First-principles data

1. cubic Ca₆Mg₂N (space group Fm3̄m, No. 225): HSE (remark: doubtful: it includes the strain energy of another functional's geometry) E_f -0.30 eV/atom
2. monoclinic MgZn₃Si₄O₁₂ (space group C2, No. 5): r²SCAN average electronic part of the relative permittivity 2.498, polarization-averaged long-wavelength refractive index 1.581
3. rhombohedral LaBiRuAlO₆ (space group R3, No. 146), at 3 GPa: r²SCAN+D3(BJ) total magnetic moment per atom 0.10 μ_B/atom
4. hexagonal Au₂B (space group P6₃/mmc, No. 194): r²SCAN density 15.48 g cm⁻³, mean nearest-neighbour distance 2.287 Å, lattice parameter a 3.152 Å, c 10.09 Å, mean Au-site bond distance (CN = 3) 2.287 Å
5. cubic MnAl (space group Pm3̄m, No. 221): r²SCAN total magnetic moment per atom 1.66 μ_B/atom
6. Ba2SrO3 (space group Immm), +3% uniaxial strain along [010], other dimensions held: r²SCAN strain-induced change in total energy 7.032 meV atom⁻¹, σ (uniaxial, tension positive) 3.541 GPa
7. C16 RhZr₂: PBEsol+DMFT largest persistent d-electron local moment in the paramagnet 0.000 μ_B, maximum instantaneous local moment of a d shell 1.227 μ_B, mass enhancement m*/m 1.015
8. BaSrW2O8 (space group I-4m2): r²SCAN average electronic part of the relative permittivity 2.911, polarization-averaged long-wavelength refractive index 1.706, linear birefringence (e-ray index minus o-ray index) 0.089
9. Mg2Pd3Sb (space group P-3m1), +1.2% biaxial strain in the (0001) plane: r²SCAN+SOC theoretical band gap 0.00 eV
10. tetragonal AcZn₂PN₄ (space group I4̄2m, No. 121), +1.5% biaxial strain in the (100) plane: r²SCAN minimum optical phonon frequency ω_min at the Γ point (imaginary modes negative) 141.3 cm⁻¹, average electronic part of the relative permittivity 6.131, polarization-averaged long-wavelength refractive index 2.476
11. TiMo2Se6 (space group P3m1): HSE06+D3(BJ) theoretical band gap 0.00 eV
12. tetragonal TiTaNb₂Ge₂ (space group P4mm, No. 99): GGA-PBEsol near-Fermi-level density of states (DOS, window half-width ≈ 0.4 eV) 0.525 states/eV per atom
13. monoclinic PbSbTe₃ (space group P2₁/m, No. 11): r²SCAN+rVV10 (remark: without LO-TO splitting) highest-frequency Γ mode without LO–TO splitting 149 cm⁻¹
14. orthorhombic ZrTa₃Ga₂ (space group Fmm2, No. 42): r²SCAN near-Fermi-level density of states (DOS, window half-width ≈ 0.2 eV) 0.482 states/eV per atom, direction-averaged Drude plasma frequency 3.591 eV, mean ρ_0 × λ over crystal directions 16.31 10⁻¹⁶ Ω m²
15. tetragonal MgTiPdIn (space group P4mm, No. 99): GGA-PBEsol B_0 82 GPa
16. hexagonal ZrGe (space group P6₃/mmc, No. 194): HISS+SOC (remark: doubtful: it includes the strain energy of another functional's geometry) E − E(Fm3̄m) 183.0 meV atom⁻¹
17. tetragonal CsNaMgSe₂ (space group I4̄m2, No. 119): LDA volume 28.2 Å³/atom
18. Ga2AlP2As (space group I-4m2), at 4 GPa: WC volume 20.5 Å³/atom
19. cubic NaNbF₆ (space group Fm3̄m, No. 225): r²SCAN E_f -3.38 eV/atom
20. tetragonal Ta₂GeSi₃ (space group P4/nmm, No. 129): GGA-PBEsol minimum optical phonon frequency ω_min at the Γ point (imaginary modes negative) 114.5 cm⁻¹, phonon-limited basal-plane resistivity at room temperature 9.323 μΩ·cm, ρ_c (phonon-limited, 300 K) 13.13 μΩ·cm, electron-phonon coupling parameter 0.275, electron mean free path at room temperature 13.44 nm; vs experiment: TaGe0.5Si1.5 (alloy, P6222): resistivity = 73 μΩ cm (298 K)
21. tetragonal Ta₄AlW₅ (space group P4/mmm, No. 123), +0.5% biaxial strain in the (001) plane: EAM (force field) minimum optical phonon frequency ω_min at the Γ point (imaginary modes negative) 47.62 cm⁻¹
22. tetragonal W₂IrPt (space group I4/mmm, No. 139): r²SCAN near-Fermi-level density of states (DOS, window half-width ≈ 0.2 eV) 0.550 states/eV per atom, average v_F 5.414 10⁵ m/s, direction-averaged Drude plasma frequency 6.563 eV, Drude plasma frequency for light polarized in the basal plane 7.076 eV, unscreened plasma frequency along c 5.393 eV, mean ρ_0 × λ over crystal directions 8.755 10⁻¹⁶ Ω m²
23. 1T-PdSe2 (space group P-3m1): HSE near-Fermi-level density of states (DOS, window half-width ≈ 0.2 eV) 0.291 states/eV per atom, average v_F 5.508 10⁵ m/s
24. monoclinic C₆N₄ (space group P2₁/c, No. 14), at 1 GPa: PET-OMat-S+D3(BJ) (machine-learned potential) volume 14.1 Å³/atom